Relaxed structures from a DFT study of these cases:
- interstitial B in TiSi2 (Cmcm)
- a neutral Si vacancy in TiSi2 (Cmcm); the lowest of the inequivalent Si sites
- B trapped at a vacancy of Si in TiSi2 (Cmcm); the lowest of the inequivalent Si sites
- a neutral Ti vacancy in TiSi2 (Cmcm)
- B trapped at a vacancy of Ti in TiSi2 (Cmcm)
- B migration by the interstitial mechanism in TiSi2 (Cmcm); on the way B takes a site of Si and pushes that atom out

They can include metastable forms, forms that only their symmetry keeps from distorting, and reference structures, such as a clean host or a free molecule. Many lattices were held, and may come from another functional. Learned potentials proposed many of the starting structures, and made any amorphous part.

A supercell (1 B, 80 Si and 39 Ti atoms), relaxed in r2SCAN:
120
Lattice="-8.8213 6.7651 -7.1319 -8.8213 6.7651 7.1319 8.8213 6.7651 -7.1319" pbc="T T T"
Si -1.694 12.747 -11.585
Si -5.29 10.144 -9.798
Si 1.768 10.136 -9.826
Si -1.749 10.156 -9.807
Ti -3.509 12.138 -9.813
Ti 0.054 12.135 -9.78
Si -5.289 14.315 -9.806
Si -1.753 14.32 -9.801
Si 3.517 10.245 -8.056
Ti -5.308 8.154 -8.002
Ti -1.758 8.167 -8.027
Ti 1.769 8.155 -8.019
Ti 5.281 8.169 -8.021
Si -7.058 10.144 -8.008
Si -3.526 10.152 -8.026
Si 0.011 10.16 -8.027
Si -5.289 12.732 -8.029
Si -1.737 12.731 -8.027
Ti -7.063 14.915 -8.033
Ti -3.523 14.921 -8.027
Si -5.291 16.899 -8.032
Si -3.519 7.579 -6.265
Si -7.08 16.916 -6.27
Ti -8.844 18.891 -6.28
Si 0.005 7.556 -6.239
Si 3.525 7.569 -6.238
Si 7.058 7.553 -6.245
Si -8.819 10.144 -6.235
Si -5.3 10.145 -6.24
Si -1.757 10.148 -6.245
Si 1.769 10.137 -6.231
Ti -7.061 12.147 -6.244
Ti -3.521 12.141 -6.248
Ti 0.011 12.141 -6.231
Si -8.829 14.323 -6.245
Si -5.297 14.313 -6.247
Si -1.75 14.316 -6.247
Si -7.072 7.302 -6.064
Si -0.002 5.975 -4.457
Si 3.534 5.979 -4.457
Ti -8.843 8.188 -4.453
Ti -5.266 8.199 -4.483
Ti -1.759 8.166 -4.459
Ti 5.3 8.158 -4.455
Si 0.005 10.149 -4.458
Si 3.529 10.139 -4.453
Si -10.59 10.159 -4.468
Si -7.059 10.157 -4.457
Si -3.523 10.167 -4.462
Si -8.838 12.738 -4.466
Si -5.296 12.726 -4.465
Si -1.758 12.739 -4.459
Ti -10.587 14.93 -4.454
Ti -7.068 14.907 -4.469
Ti -3.525 14.917 -4.467
Si -5.327 16.843 -4.548
Si -8.807 16.953 -4.463
Si -3.562 6.046 -4.435
Ti 1.762 8.151 -4.449
Si -5.911 5.528 -3.675
Si -7.036 7.434 -2.767
Si -3.458 3.262 -2.69
Si 0.01 3.368 -2.665
B -4.198 5.119 -2.662
Ti -1.772 5.355 -2.677
Ti 1.759 5.364 -2.673
Si -0.003 7.545 -2.674
Si -3.545 7.709 -2.663
Si -12.347 10.141 -2.676
Si -8.817 10.149 -2.681
Si 1.761 10.14 -2.672
Si -5.299 10.161 -2.677
Si -1.767 10.15 -2.677
Ti -14.121 12.13 -2.668
Ti -10.589 12.141 -2.674
Ti -3.528 12.14 -2.676
Ti 0.001 12.134 -2.668
Ti -7.063 12.152 -2.678
Si -12.356 14.329 -2.665
Si -8.82 14.324 -2.676
Si -5.303 14.295 -2.677
Si -1.754 14.304 -2.664
Ti 0.014 1.387 -0.875
Si -1.751 3.375 -0.881
Si -6.952 5.964 -0.907
Si -3.667 6.024 -0.932
Si -0.011 5.975 -0.892
Ti -8.81 8.163 -0.898
Ti -5.314 8.199 -0.861
Ti -1.777 8.157 -0.89
Si -10.576 10.148 -0.894
Si -0.011 10.147 -0.901
Si -7.061 10.165 -0.903
Si -3.531 10.165 -0.889
Si -12.345 12.74 -0.89
Si -8.824 12.747 -0.889
Si -5.294 12.738 -0.882
Si -1.769 12.728 -0.889
Si -15.879 12.768 -0.875
Si -3.547 3.388 0.885
Ti -5.312 5.375 0.946
Ti -1.796 5.384 0.862
Si -7.07 7.53 0.894
Si -3.543 7.568 0.904
Si -8.813 10.144 0.884
Si -1.768 10.146 0.892
Si -12.34 10.152 0.876
Si -5.295 10.153 0.892
Ti -14.099 12.122 0.864
Ti -10.59 12.141 0.905
Ti -7.058 12.14 0.896
Ti -3.52 12.143 0.907
Si -7.065 5.987 2.696
Si -3.531 5.988 2.683
Ti -8.818 8.159 2.68
Ti -5.299 8.165 2.68
Si -10.558 10.14 2.657
Si -7.054 10.155 2.677
Si -3.527 10.153 2.679
Si -7.058 7.563 4.47

A supercell (1 B, 80 Si and 39 Ti atoms), relaxed in r2SCAN:
120
Lattice="-8.8213 6.7651 -7.1319 -8.8213 6.7651 7.1319 8.8213 6.7651 -7.1319" pbc="T T T"
Si -1.78 12.756 -11.606
Si 1.747 10.213 -9.85
Si -5.293 10.135 -9.796
Si -1.771 10.136 -9.804
Ti -3.529 12.129 -9.807
Ti -0.041 12.135 -9.843
Si -5.293 14.307 -9.804
Si -1.769 14.322 -9.808
Si 3.529 10.217 -8.064
Ti -5.293 8.151 -8
Ti -1.765 8.16 -8.016
Ti 1.779 8.223 -8.046
Ti 5.278 8.223 -8.047
Si -7.056 10.145 -8.012
Si -3.53 10.145 -8.012
Si -0.004 10.171 -8.03
Si -5.293 12.734 -8.019
Si -1.767 12.742 -8.023
Ti -7.059 14.924 -8.023
Ti -3.526 14.924 -8.023
Si -5.293 16.907 -8.017
Si 0.02 7.572 -6.252
Si 7.038 7.572 -6.252
Si -7.071 7.486 -6.197
Si -3.514 7.486 -6.197
Si 3.529 7.564 -6.246
Si -8.827 10.142 -6.239
Si -5.293 10.13 -6.224
Si -1.759 10.142 -6.239
Si 1.76 10.149 -6.211
Ti -7.058 12.138 -6.239
Ti -3.527 12.137 -6.239
Ti -0.006 12.138 -6.22
Si -8.827 14.32 -6.239
Si -5.293 14.325 -6.242
Si -1.758 14.32 -6.24
Si -7.052 16.907 -6.244
Ti -8.825 18.904 -6.231
Si 0.016 5.991 -4.474
Si 3.529 5.978 -4.463
Ti -8.85 8.175 -4.463
Ti -5.292 8.154 -4.468
Ti -1.735 8.175 -4.464
Ti 1.771 8.157 -4.451
Ti 5.287 8.157 -4.451
Si -7.064 10.146 -4.457
Si -3.521 10.146 -4.457
Si -10.587 10.153 -4.455
Si 0.002 10.153 -4.455
Si -5.293 12.735 -4.463
Ti -10.593 14.921 -4.459
Ti -7.056 14.931 -4.465
Ti -3.53 14.931 -4.465
Si -8.845 16.905 -4.469
Si -6.952 5.856 -4.378
Si -3.633 5.856 -4.378
Si 3.529 10.127 -4.431
Si -8.814 12.75 -4.448
Si -1.771 12.75 -4.448
Si -5.293 17.014 -4.41
Si -3.511 3.448 -2.718
Si 0.007 3.371 -2.672
Ti -1.723 5.369 -2.711
Ti 1.765 5.364 -2.675
Si -7.064 7.525 -2.734
Si -3.521 7.525 -2.734
Si 0.005 7.557 -2.676
Si -12.344 10.146 -2.664
Si -8.818 10.145 -2.676
Si -5.293 10.134 -2.679
Si -1.767 10.145 -2.676
Si 1.759 10.146 -2.664
Ti -14.114 12.128 -2.664
Ti -10.571 12.137 -2.66
Ti -7.052 12.137 -2.673
Ti -3.533 12.137 -2.673
Ti -0.014 12.137 -2.661
Si -12.351 14.335 -2.654
Si -8.812 14.342 -2.673
Si -5.293 14.317 -2.694
Si -1.773 14.342 -2.673
B -5.293 5.437 -1.204
Ti 0.002 1.395 -0.884
Si -1.76 3.406 -0.898
Si -7.127 5.958 -0.929
Si -3.458 5.958 -0.929
Si 0.003 5.977 -0.891
Ti -5.292 8.109 -0.911
Ti -8.807 8.157 -0.908
Ti -1.778 8.157 -0.908
Si -10.58 10.148 -0.885
Si -7.049 10.136 -0.902
Si -3.536 10.137 -0.902
Si -0.005 10.148 -0.885
Si -15.888 12.746 -0.888
Si -12.34 12.746 -0.888
Si -8.815 12.75 -0.891
Si -1.77 12.75 -0.891
Si -5.293 12.756 -0.899
Si -3.523 3.383 0.921
Ti -1.759 5.372 0.912
Si -7.067 7.539 0.901
Si -3.518 7.539 0.902
Si -12.354 10.142 0.888
Si -8.815 10.14 0.885
Si -5.292 10.12 0.883
Si -1.77 10.14 0.885
Ti -14.114 12.13 0.875
Ti -10.582 12.138 0.901
Ti -7.046 12.132 0.879
Ti -3.539 12.133 0.879
Ti -5.292 5.376 1.016
Si -7.086 5.993 2.714
Si -3.499 5.993 2.714
Ti -8.813 8.156 2.673
Ti -5.293 8.155 2.676
Si -10.562 10.14 2.663
Si -7.051 10.148 2.674
Si -3.534 10.148 2.674
Si -7.055 7.57 4.478

A supercell (1 B, 80 Si and 39 Ti atoms), relaxed in r2SCAN:
120
Lattice="-8.8213 6.7651 -7.1319 -8.8213 6.7651 7.1319 8.8213 6.7651 -7.1319" pbc="T T T"
Si -1.75 12.744 -11.587
Si -5.288 10.142 -9.806
Si -1.762 10.141 -9.806
Si 1.74 10.197 -9.806
Ti -3.523 12.134 -9.806
Ti 0.021 12.137 -9.806
Si -5.292 14.313 -9.806
Si -1.758 14.325 -9.806
Si 3.576 10.4 -8.156
Ti 5.308 8.147 -8.002
Ti -5.292 8.158 -8.013
Ti -1.769 8.159 -8.019
Ti 1.778 8.193 -8.039
Si -3.528 10.15 -8.018
Si -7.048 10.151 -8.017
Si -0.005 10.154 -8.019
Si -5.294 12.748 -8.019
Si -1.75 12.744 -8.025
Ti -7.064 14.916 -8.031
Ti -3.528 14.925 -8.023
Si -5.294 16.9 -8.024
Si -7.069 7.493 -6.214
Si -3.534 7.506 -6.223
Si 0.003 7.563 -6.242
Si 3.521 7.58 -6.24
Si 7.071 7.553 -6.236
Si -8.808 10.148 -6.218
Si -5.291 10.147 -6.234
Si -1.767 10.136 -6.239
Si 1.78 10.144 -6.238
Ti -7.058 12.143 -6.236
Ti -3.526 12.145 -6.245
Ti 0.006 12.135 -6.241
Si -8.818 14.329 -6.238
Si -5.3 14.345 -6.24
Si -1.751 14.319 -6.244
Si -7.041 16.909 -6.242
Ti -8.815 18.9 -6.239
Si -0.021 5.975 -4.458
Si 3.528 5.982 -4.461
Ti -5.303 8.175 -4.486
Ti -1.773 8.157 -4.455
Ti 5.294 8.16 -4.458
Si 0.007 10.139 -4.469
Si 3.528 10.135 -4.456
Si -10.594 10.154 -4.47
Si -3.526 10.157 -4.455
Si -8.832 12.75 -4.462
Si -1.757 12.724 -4.467
Si -5.293 12.755 -4.457
Ti -10.59 14.924 -4.462
Ti -3.513 14.912 -4.478
Si -8.826 16.919 -4.462
Si -6.93 5.872 -4.409
Ti -8.82 8.169 -4.445
Ti 1.758 8.151 -4.449
Si -7.06 10.161 -4.442
Ti -7.043 14.958 -4.441
Si -3.772 5.949 -4.331
Si -5.245 17.165 -4.324
Si -3.261 3.13 -2.674
Si 0.021 3.359 -2.674
B -4.249 4.796 -2.673
Ti -1.774 5.317 -2.674
Ti 1.754 5.361 -2.674
Si -7.011 7.459 -2.674
Si -0.012 7.54 -2.674
Si -3.573 7.702 -2.674
Si -12.348 10.138 -2.674
Si -1.759 10.139 -2.674
Si 1.758 10.133 -2.674
Si -8.829 10.15 -2.674
Si -5.295 10.158 -2.674
Ti -14.117 12.124 -2.674
Ti -10.585 12.14 -2.674
Ti -3.527 12.136 -2.674
Ti -0.002 12.127 -2.674
Ti -7.061 12.154 -2.674
Si -12.352 14.33 -2.674
Si -8.817 14.335 -2.674
Si -5.282 14.335 -2.674
Si -1.74 14.273 -2.674
Si -3.772 5.949 -1.017
Ti 0.017 1.387 -0.881
Si -6.93 5.872 -0.939
Si -0.021 5.975 -0.89
Ti -8.82 8.169 -0.904
Ti -5.303 8.175 -0.862
Ti -1.773 8.157 -0.894
Si 0.007 10.139 -0.88
Si -10.594 10.154 -0.879
Si -7.06 10.161 -0.906
Si -3.526 10.157 -0.893
Si -15.891 12.746 -0.909
Si -12.345 12.747 -0.901
Si -8.833 12.749 -0.886
Si -1.757 12.724 -0.881
Si -5.293 12.755 -0.891
Si -1.711 3.368 -0.841
Ti -14.133 12.144 0.823
Si -3.556 3.386 0.874
Ti -1.797 5.38 0.859
Si -7.069 7.493 0.866
Si -3.534 7.506 0.875
Si -8.808 10.148 0.87
Si -5.291 10.147 0.886
Si -1.767 10.136 0.89
Si -12.377 10.151 0.909
Ti -10.618 12.145 0.924
Ti -7.058 12.143 0.887
Ti -3.526 12.145 0.896
Ti -5.312 5.379 0.96
Si -10.533 10.133 2.625
Si -7.07 5.981 2.693
Si -3.524 5.982 2.684
Ti -8.804 8.153 2.664
Ti -5.292 8.158 2.665
Si -3.528 10.15 2.67
Si -7.048 10.151 2.669
Si -7.05 7.565 4.458

A supercell (1 B, 80 Si and 39 Ti atoms), relaxed in r2SCAN:
120
Lattice="-8.8213 6.7651 -7.1319 -8.8213 6.7651 7.1319 8.8213 6.7651 -7.1319" pbc="T T T"
Si -1.768 12.745 -11.594
Ti 0.048 12.141 -9.873
Si -5.293 10.138 -9.807
Si -1.761 10.141 -9.809
Si 1.736 10.107 -9.823
Ti -3.519 12.128 -9.808
Si -5.292 14.312 -9.803
Si -1.76 14.319 -9.812
Si 3.539 10.226 -8.051
Ti -5.295 8.155 -8.002
Ti -1.775 8.161 -8.015
Ti 1.775 8.175 -8.028
Ti 5.294 8.162 -8.023
Si -7.054 10.15 -8.019
Si -3.529 10.147 -8.019
Si -0.007 10.164 -8.03
Si -5.29 12.731 -8.025
Si -1.73 12.736 -8.038
Ti -7.056 14.927 -8.021
Ti -3.525 14.926 -8.027
Si -5.297 16.914 -8.013
Ti 0.018 12.141 -6.256
Si -7.067 7.513 -6.216
Si -3.534 7.506 -6.201
Si -0.002 7.561 -6.241
Si 3.529 7.563 -6.242
Si 7.057 7.56 -6.241
Si -5.29 10.144 -6.23
Si -1.759 10.148 -6.24
Si 1.768 10.14 -6.237
Si -8.83 10.153 -6.241
Ti -7.058 12.139 -6.239
Ti -3.519 12.14 -6.247
Si -8.826 14.324 -6.237
Si -5.287 14.308 -6.24
Si -1.752 14.315 -6.248
Si -7.078 16.905 -6.242
Ti -8.797 18.924 -6.198
Si -0.009 5.982 -4.458
Si 3.526 5.976 -4.458
B -7.205 6.386 -4.532
Ti -8.832 8.172 -4.459
Ti -5.295 8.185 -4.465
Ti 1.763 8.16 -4.45
Ti 5.293 8.162 -4.453
Si 3.527 10.143 -4.455
Si -10.596 10.166 -4.459
Si -7.061 10.163 -4.457
Si -3.523 10.163 -4.454
Si 0.004 10.155 -4.465
Si -8.834 12.74 -4.457
Si -5.287 12.725 -4.458
Si -1.748 12.738 -4.462
Ti -10.595 14.924 -4.458
Ti -7.06 14.897 -4.459
Ti -3.521 14.927 -4.454
Si -5.303 16.834 -4.5
Si -8.828 16.911 -4.468
Si -3.604 5.922 -4.359
Ti -1.764 8.169 -4.446
Si -5.872 5.394 -3.406
Si -3.539 3.423 -2.667
Si 0.004 3.37 -2.674
Ti -1.767 5.365 -2.666
Ti 1.759 5.364 -2.675
Si -7.057 7.548 -2.73
Si -0.003 7.556 -2.671
Si -12.354 10.146 -2.667
Si 1.763 10.145 -2.672
Si -8.827 10.152 -2.678
Si -5.29 10.159 -2.677
Si -1.759 10.153 -2.673
Ti -14.119 12.13 -2.669
Ti -10.595 12.141 -2.665
Ti -7.062 12.141 -2.676
Ti -3.519 12.145 -2.673
Ti 0.004 12.14 -2.674
Si -12.359 14.317 -2.666
Si -8.827 14.323 -2.67
Si -5.284 14.298 -2.673
Si -1.758 14.326 -2.672
Si -3.538 7.553 -2.646
Si -6.881 5.894 -1.018
Si -3.639 5.904 -0.963
Ti 0.009 1.395 -0.881
Si -1.761 3.381 -0.896
Si -0.006 5.982 -0.887
Ti -8.815 8.161 -0.91
Ti -5.294 8.183 -0.887
Ti -1.747 8.178 -0.891
Si -10.582 10.149 -0.889
Si -7.061 10.156 -0.898
Si -3.523 10.158 -0.895
Si -0.004 10.16 -0.885
Si -15.885 12.742 -0.887
Si -12.37 12.739 -0.872
Si -8.829 12.741 -0.887
Si -5.293 12.734 -0.887
Si -1.749 12.742 -0.882
Si -7.059 7.49 0.845
Si -3.535 3.374 0.892
Ti -5.294 5.363 0.901
Ti -1.776 5.378 0.883
Si -3.521 7.5 0.859
Si -12.345 10.149 0.888
Si -8.821 10.138 0.89
Si -5.293 10.138 0.88
Si -1.764 10.15 0.892
Ti -14.173 12.138 0.947
Ti -10.595 12.136 0.9
Ti -7.06 12.138 0.894
Ti -3.53 12.139 0.892
Si -7.057 5.985 2.673
Si -3.529 5.982 2.681
Ti -8.808 8.154 2.67
Ti -5.293 8.152 2.658
Si -10.574 10.147 2.679
Si -7.053 10.145 2.668
Si -3.533 10.146 2.67
Si -7.051 7.557 4.462
